CrO3 (chromium(VI) oxide) (space group Ama2, #40) by HSE06 hybrid DFT → calculated band gap 3.97 eV; vs lab value: CrO3 (phase not stated): optical gap 2.0 eV (crystalline phase)
AgAlCs2F6 (space group R-3m, #166) by HSE06 hybrid DFT → calculated band gap 5.51 eV
F6PbPt (space group R-3, #148) by HSE06 hybrid DFT → calculated band gap 4.06 eV
AlInSb2 (space group P-4m2, #115) by r2SCAN meta-GGA → calculated band gap 0.94 eV
EuO3P (space group P312, #149) by HSE06 hybrid DFT → calculated band gap 3.14 eV
BrClTl2 (space group Fm-3m, #225) by an optimally tuned hybrid with spin-orbit coupling → calculated band gap 2.49 eV
3R-ZrCl2 (space group R3m) by r²SCAN+D3 → calculated band gap 1.03 eV
CeCr4Cu3O12 (space group Im-3, #204) by r²SCAN+U → calculated band gap 0.00 eV
KYTiS4 (space group Pmma) by r²SCAN+rVV10 → calculated band gap 1.01 eV
Lu2MgSe4 (space group Cmmm, #65) by HSE06 hybrid DFT → calculated band gap 1.01 eV
stannite CuInSe4Zn2 by HSE06 hybrid DFT → calculated band gap 1.48 eV
Br3CsGa (space group Fm-3m, #225) by HSE06 hybrid DFT → calculated band gap 1.09 eV
LiHS (lithium hydrogen sulfide) (space group C2, #5) by HSE06 hybrid DFT → calculated band gap 4.77 eV
Mg2O6V3 (space group C2/m, #12) by HSE06 hybrid DFT → calculated band gap 1.33 eV
La3NS3 (space group Pnma, #62) by DD-r²SCANH with spin-orbit coupling → calculated band gap 2.50 eV
InNaSe2 (space group R-3m, #166) by DD-RSH-CAM with spin-orbit coupling → calculated band gap 2.22 eV
As2CsF7 (space group Fmm2, #42) by r2SCAN meta-GGA → calculated band gap 4.64 eV
Be4N4W (space group R3m, #160) by GGA-PBE → calculated band gap 1.71 eV
SnTeZr (space group P4/nmm, #129) by HSEsol → calculated band gap 0.00 eV
Cl3CrTl (space group C2/c, #15) by HSE06 hybrid DFT → calculated band gap 3.08 eV
MnSe (manganese(II) selenide) (space group P-43m, #215) by r2SCAN meta-GGA → calculated band gap 1.61 eV; vs lab value: MnSe (NaCl type, Fm-3m): band gap 2.5 eV
CaCu2S2 (space group P-3m1, #164) by DD-r²SCANH with spin-orbit coupling → calculated band gap 2.55 eV
YbNiBiF (space group P4/nmm) by HSE06 hybrid DFT → calculated band gap 0.00 eV
InS3Sc (space group C2/m, #12) by HSE06 hybrid DFT → calculated band gap 2.14 eV